DFT results

otherwise H-covered Si(001)-2×1, band of the bend of SiH bonded to Cl and two Si (mixed with the wag of SiH2 bonded to two Si; the lower in wavenumber of 2 such; one mode per cell) at the reacting site before the step Cl* + H* → HCl(g) (with both atoms from the first of two neighbouring top atoms that aren't dimerised (SiH-Cl and SiH-H); each site atom also has an outer H), 2.4 nm² cell by r2SCAN+rVV10 -> harm. freq. 648 cm⁻¹, harmonic wavenumber with deuterium substituted for hydrogen 483 cm⁻¹
α-quartz SiO2 [P3221], interstitial F next to interstitial H, charge 0, C1 symmetry, local vibrational mode: the 3rd highest of 3, mostly of atoms other than the defect's H and F, in a phonon gap by RPBE at r2SCAN's lattice (remark: its lab check passed, but had no case like this) -> harmonic mode frequency ω (72-site supercell, Brillouin zone sampled at one point) 868 cm⁻¹
GaAs, As-Be pair (As_Ga–Be_Ga), charge -1, Cs symmetry, local vibrational mode: the highest of 3 by RPBE at r2SCAN's lattice -> harmonic mode frequency ω (64-site supercell, Brillouin zone sampled at one point) 497 cm⁻¹
ferroelectric orthorhombic HfO2, N-H pair (N_O–H_i), charge -2, at a 4-fold site of O, C1 symmetry, local vibrational mode: the 3rd highest of 3 by r2SCAN -> harm. freq. 1105 cm⁻¹, harmonic frequency with the defect's H replaced by D 838 cm⁻¹
(0001) surface of β-Si3N4 bearing 6.0 NH2 and 6.0 NH per square nanometer, band of the bend of NH bonded to two Si (the higher in wavenumber of 2 such; one mode per cell) at the reacting site before the step N-H* + Hf(NMe2)4 → N-Hf(NMe2)3* + HNMe2, 1.5 nm² surface cell by PBEsol (remark: such values missed their lab check in r2SCAN+rVV10) -> harm. freq. 1197 cm⁻¹